First-principles data

MgTlInSnS4 (I222) | r²SCAN+rVV10 (remark: doubtful: the cell and its end members may not have kept one structure) | ΔH_mix relative to MgTl2SnS4 (I-42m) and MgIn2SnS4 (I-42m): 1.757 meV/atom